Computed values

crystal  space group  theory  remark  result
Ni5Te2O12  C2  r2SCAN+U  -  hole effective mass along a 3.1 m_0; mh* (∥ b) 17 m_0
Cd2HgSe3  Cc  GW (G0W0@r2SCAN)  -  calculated electronic band gap 0.9 eV
Ba3LaO9Ru2  P63/mmc  r2SCAN  -  occupation n_5p per Ba atom 5.9; occupied Ba 5p band center relative to the valence band maximum -12.30 eV; occupation n_5d per La atom 1.3; occupied La 5d band center relative to the valence band maximum -3.67 eV; occupation n_4f per La atom 0.3; occupied La 4f band center relative to the valence band maximum -2.76 eV
Al2LaNi2  Fddd  r2SCAN  -  spectral width of the hyperbolic regime 0.00 eV; average interband contribution to Im(ε) in the 800–2500 nm range 39
Au7Ba2Zn12  P-6  r2SCAN  -  average atomic basin volume of barium from Bader analysis 24.8 Å^3; average atomic basin volume of gold from Bader analysis 24.2 Å^3; average atomic basin volume of zinc from Bader analysis 14.3 Å^3
dithionitronium hexafluoroarsenate  C2/m  r2SCAN+rVV10  -  effective mass of conduction electrons along a direction inclined 5° to the reciprocal lattice vector a* 1.4 m_0; electron m* (∥ b) 3.3 m_0; electron m* at 5° relative to the c axis 30 m_0
F6HgRa2  Immm  r2SCAN  -  ΔE(VB1–VB2) 0.00 eV
MoV  Cmmm  r2SCAN  -  formation energy per atom -0.1 eV atom⁻¹
Ag2LaSb2  Cmcm  r2SCAN+rVV10  -  formation energy per atom -0.6 eV atom⁻¹
AuGaY  Imm2  r2SCAN  -  gallium electric field gradient (Vzz) 5.63 ×10²¹ V/m²; asymmetry parameter of the electric field gradient at Ga 0.02; absolute value of the nuclear quadrupole coupling constant of gallium 23.3 MHz; highest ν_NQR(Ga) 11.6 MHz
Mg2SnTi  P4/mmm  r2SCAN  metallic, and in good metals electrons carry most of the heat  electron thermal conductivity ke at 300 K (WF law) 41 W/m·K; K/G 1.29; speed of longitudinal sound waves 5.55 km s⁻¹; speed of sound (transverse waves) 3.42 km s⁻¹; average speed of sound 3.78 km s⁻¹; T_Debye 414 K; κ_min 0.93 W/m·K
MgMnBr4  P2/m  r2SCAN+U+rVV10  -  average atomic basin volume of magnesium from Bader analysis 5.9 Å^3; average atomic basin volume of manganese from Bader analysis 12.1 Å^3; average atomic basin volume of bromine from Bader analysis 35.5 Å^3